Computed values

Ru(0001)-(2×2) with 0.25 ML of O in hcp sites, C atom (bonded to 3 H and C) of intact adsorbed HNEtMe, coverage 0.99 per nm² by r²SCAN ΔSCF on r²SCAN+rVV10 geometries (remark: its lab check passed, but had no case like this; the hole is probably overscreened in this small cell) => C 1s BE (vs. E<sub>F</sub>, one-point calibration to experiment) 285.23 eV
α-cristobalite SiO2(101) with 4.9 single silanols per nm², C atom (in C3H8O2V; bonded to H, O and 2 C) of the adsorbed product of the step O-VO(OiPr)2* → O-VHO(OiPr)* + Me2C=O (earlier: VO(OiPr)3 binds at O-H and loses OiPr as iPrOH), coverage 0.61 per nm² by PBEsol ΔSCF on r²SCAN+rVV10 geometries (remark: its lab check passed, but had no case like this; the product may have lower forms) => C 1s binding energy (referenced to the vacuum level of the adsorbate-free surface, calibrated to one measured line) 292.19 eV
bare Ir(111), C atom (in C5H7CuO2; bonded to H and 2 C) of the adsorbed product of the step Cu(acac)2 → Cu(acac)* + acac*, coverage 0.98 per nm² by PBEsol ΔSCF on r²SCAN+rVV10 geometries (remark: its lab check passed, but had no case like this; the product may have lower forms; the hole is probably overscreened in this small cell; a charge-transfer final state, so the main line may lie higher) => C 1s BE (vs. E<sub>F</sub>, one-point calibration to experiment) 283.97 eV
hydroxylated m-HfO<sub>2</sub>(-111) with terminal and bridging OH coverages of 2.3 and 2.3 nm⁻², C atom (in C8H19N2OW; bonded to 3 H and C; one of 6 alike) of the adsorbed product of the step O-W(NtBu)2(NMe2)* + H2O → O-W(NtBu)2(OH)* + HNMe2 (earlier: W(NtBu)2(NMe2)2 binds at O-H and loses NMe2 as HNMe2), coverage 0.76 per nm² by HSE06 ΔSCF on r²SCAN+rVV10 geometries (remark: its lab check passed, but had no case like this; the product may have lower forms) => C 1s binding energy (referenced to the vacuum level of the adsorbate-free surface, calibrated to one measured line) 289.85 eV
hydroxylated β-Ga2O3(010), with 5.8 terminal OH and 5.8 bridging OH per nm², C atom (in C5H5Mg; bonded to H, 2 C and Mg; one of 5 alike) of the adsorbed product of the step O-H* + MgCp2 → O-Mg(C5H5)* + CpH, coverage 0.73 per nm² by r²SCAN ΔSCF on r²SCAN+rVV10 geometries (remark: its lab check passed, but had no case like this; the product may have lower forms) => C 1s binding energy (referenced to the vacuum level of the adsorbate-free surface, calibrated to one measured line) 288.83 eV
clean Co(0001), C atom (bonded to 2 H, C and S) of intact adsorbed BuSH, coverage 1.19 per nm² by PBEsol ΔSCF on r²SCAN+rVV10 geometries (remark: its lab check passed, but had no case like this; at best metastable, as a reacted form is lower) => C 1s BE (vs. E<sub>F</sub>, one-point calibration to experiment) 285.01 eV
pristine (101) facet of anatase TiO<sub>2</sub>, C atom (bonded to H and 3 F) of intact adsorbed CHF3, coverage 0.86 per nm² by PBEsol ΔSCF on r²SCAN+rVV10 geometries (remark: its lab check passed, but had no case like this) => C 1s binding energy (referenced to the vacuum level of the adsorbate-free surface, calibrated to one measured line) 297.49 eV
pristine Cu<sub>2</sub>O (111) facet, C atom (bonded to 3 H and N; one of 4 alike) of intact adsorbed SiMe2(NMe2)2, coverage 0.81 per nm² by PBEsol ΔSCF on r²SCAN+rVV10 geometries (remark: its lab check passed, but had no case like this; another termination may be more stable; the surface is metastable, as it has a lower form) => C 1s binding energy (referenced to the vacuum level of the adsorbate-free surface, calibrated to one measured line) 290.78 eV
bare, distorted (100) surface of cubic TaN, C atom (bonded to 3 H and Al) of intact adsorbed AlMe2(OiPr), coverage 0.65 per nm² by r²SCAN ΔSCF on r²SCAN+rVV10 geometries (remark: its lab check passed, but had no case like this; the thin slab distorts; the surface is metastable, as it has a lower form; the slab is probably too thin, so it may be 0.4 eV off; the hole is probably overscreened in this small cell) => C 1s BE (vs. E<sub>F</sub>, one-point calibration to experiment) 284.77 eV
hexagonal La<sub>2</sub>O<sub>3</sub> with a bare (0001) surface, C atom (bonded to 3 H and N; one of 2 alike) of intact adsorbed SiMe3(NMe2), coverage 0.83 per nm² by r²SCAN ΔSCF on r²SCAN+rVV10 geometries (remark: its lab check passed, but had no case like this; a little less sure, as it converged slowly) => C 1s binding energy (referenced to the vacuum level of the adsorbate-free surface, calibrated to one measured line) 290.47 eV
Cl–Si(100)(2×1) with one Si–Cl bond per dimer atom, C atom (in C4H11O3P; bonded to 2 H, C and P) of reacted BuPO3H2 (bonded to the surface, from which Cl came loose), coverage 0.42 per nm² by r²SCAN ΔSCF on r²SCAN+rVV10 geometries (remark: its lab check passed, but had no case like this; other products may be lower) => C 1s binding energy (referenced to the vacuum level of the adsorbate-free surface, calibrated to one measured line) 291.13 eV
AlN(10-10), with one OH on each top Al and one H on each top N, C atom (bonded to 3 H and Ga; one of 3 alike) of intact adsorbed GaMe3, coverage 1.08 per nm² by HSE06 ΔSCF on r²SCAN+rVV10 geometries (remark: its lab check passed, but had no case like this; the surface is metastable, as it has a lower form) => C 1s binding energy (referenced to the vacuum level of the adsorbate-free surface, calibrated to one measured line) 287.94 eV